Simulation summary

a single Sb adatom at a B step (with a triangular microfacet) of Ag(111) by r2SCAN+rVV10 → d(Ag)_min at the bottom of the step 2.82 Å, Bader charge at the step's foot -0.03 e, magnitude of the Hirshfeld spin moment at the step's foot 0.00 μB